the reaction Ir(C2H4)2(acac)* → Ir(C2H4)2* + acac* on Ir(211) precovered with 6.6 CH3 per nm² (1.82 nm² cell, acac: acetylacetonate) was studied in rev-vdW-DF2 (remark: the barrier may be far too high, as the path may not begin at the reactant's lowest pose; DFT didn't follow the whole path), where its d(Ir–O) at the transition state for the bond being cleaved equals 2.37 Å, its absolute value of the transition-state imaginary frequency, frozen slab equals 58 cm^-1, its transition-state net Bader charge of the adsorbate equals -0.12 e and its zero-point energy correction to the forward activation energy equals -0.05 eV.